First-principles data

Compound & Symmetry & System & Theory & Remark & Result & expt. \\
\hline
Mg3ZnO4 & Pmm2 & N substitutional on O (N_{O}) (site 3 of 4), 1 out of 16 & LDA & doubtful: it includes the strain energy of another functional's geometry & substitution energy E_sub 5.51 eV & - \\
NbMoC2 & P-3m1 & - & AM05 & doubtful: it includes the strain energy of another functional's geometry & formation enthalpy -0.07 eV/atom & - \\
CsYAg8 & C2/m & (010) facet, t_film = 4.7 Å & PBE & - & calculated band gap 0.00 eV & - \\
wurtzite CdTe & P63mc & (10-10) surface, 7.9 Å film & r2SCAN & - & IP 5.56 eV & CdTe (F-43m): ionisation energy 5.72 eV \\
rock-salt AlN & - & (001) facet, t_film = 6.1 Å & HSE06@PBE & - & E_vac − E_CBM 1.35 eV & AlN (P63mc): electron affinity 1.9 eV \\
SnGeBi4Se8 & - & sheet & PBEsol & - & formation enthalpy -0.32 eV/atom & - \\
PtCu4 & Immm & - & MACE-MPA-0 (machine-learned potential) & - & lowest ω_opt(Γ) (< 0 if imaginary) 81.13 cm-1 & - \\
Y2Re4SiGeC2 & Amm2 & - & revPBE & doubtful: the cell and its end members may not have kept one structure & E_mix (ref. YRe2SiC and YRe2GeC, both Cmcm) -1.882 meV per atom & - \\
Si5C3 & Pm & Bi substituting for Si (site 4 of 5), 1 in 20 & PET-OMat-S (machine-learned potential) & - & substitution energy E_sub 4.06 eV & - \\
TaNbC2 & P-6m2 & (11-20) facet, t_film = 3.7 Å & PBE & - & mean density of states in a window of roughly ±0.2 eV centred on EF 0.309 states/eV per atom & - \\
SrIn2Al2 & Imm2 & - & PET-OMat-S (machine-learned potential) & - & lowest ω_opt(Γ) (< 0 if imaginary) 27.11 cm-1 & - \\
CoNiAsP & Pmm2 & - & LDA & doubtful: the cell and its end members may not have kept one structure & E_mix (ref. CoNiAs2 and CoNiP2, both Pmma) 18.17 meV per atom & - \\
TiSiC2 & R3m & (11-20) facet, t_film = 9.5 Å & SevenNet-l3i5 (machine-learned potential) & - & surface energy per unit area 1.63 J m-2 & - \\
MgTaNbO6 & P-42_1m & (101) facet, t_film = 8.4 Å & LDA & doubtful: it includes the strain energy of another functional's geometry & surface energy per unit area 1.39 J m-2 & - \\
ZnGeN2 & P2_1/c & (010) facet, t_film = 15.9 Å & RPBE & - & E_vac − E_CBM 3.95 eV & - \\
NaLiTaNbS6 & R3 & - & PBE & doubtful & mean clamped-ion dielectric constant 12.73; direction-averaged n(0) 3.567 & - \\